Relaxed structures from a DFT study of a free-standing 0.93 nm diameter [100] nanowire of Mo2N (I41/amd); 24 atoms per repeat

They can include metastable forms, forms that only their symmetry keeps from distorting, and reference structures, such as a clean host or a free molecule. Many lattices were held, and may come from another functional.

A wire (16 Mo and 8 N atoms), relaxed in PBEsol:
24
Lattice="4.2553 0 0 0 19.9 0 0 -9.95 17.2339" pbc="T F F"
N 2.128 3.925 5.294
N 2.128 7.995 5.575
Mo 0 4.068 5.671
Mo 2.128 5.996 5.808
Mo 0 7.899 5.784
Mo 2.128 2.012 6.048
Mo 2.128 3.874 7.548
Mo 0 6.066 7.466
Mo 0 1.991 7.561
N 0 3.985 7.659
Mo 2.128 8.072 7.655
N 0 8.377 7.697
N 0 1.573 9.537
Mo 2.128 1.878 9.579
N 0 5.965 9.575
Mo 2.128 6.076 9.686
Mo 0 7.959 9.673
Mo 0 3.884 9.768
Mo 2.128 7.938 11.186
Mo 0 2.051 11.45
Mo 2.128 3.955 11.426
Mo 0 5.882 11.562
N 2.128 1.955 11.659
N 2.128 6.025 11.94

A wire (16 Mo and 8 N atoms), relaxed in r2SCAN:
24
Lattice="4.2553 0 0 0 19.9 0 0 -9.95 17.2339" pbc="T F F"
N 2.127 3.919 5.259
N 2.127 8.018 5.549
Mo 0 4.068 5.655
Mo 2.128 6.004 5.794
Mo 0 7.906 5.768
Mo 2.128 1.985 6.013
Mo 0 6.068 7.44
Mo 0 1.945 7.538
Mo 2.128 3.825 7.539
N 0 3.958 7.666
Mo 2.128 8.099 7.652
N 0 8.42 7.697
N 0 1.53 9.537
Mo 2.128 1.851 9.581
N 0 5.992 9.568
Mo 2.128 6.125 9.695
Mo 0 8.005 9.696
Mo 0 3.882 9.794
Mo 2.128 7.965 11.221
Mo 2.128 3.946 11.44
Mo 0 2.044 11.466
Mo 0 5.882 11.579
N 2.128 1.932 11.685
N 2.128 6.031 11.975
